SiO2/Si(001) interface, Si dangling bond (backed by three Si, a centre of the Pb family) near the interface, 0.9 Å into the Si from interface 1, total charge 0, reaction: Si-H + H2O → Si-OH + H2 by RPBE (remark: one path at one site in one model; the reactants have a lower arrangement; not checked against measurements) -> forward barrier 1.13 eV, reaction energy (final less initial state) -0.76 eV